Calculated properties

## GeZr2SiO8 (space group Cmmm, No. 65), Cmm2 site ordering, fraction of unlike pairs = 80%
DFT (LDA) results
remark: doubtful: it includes the strain energy of another functional's geometry
energy difference ΔE with respect to the Cmm2 arrangement having 60% dissimilar-atom pairs: 6.452 meV/atom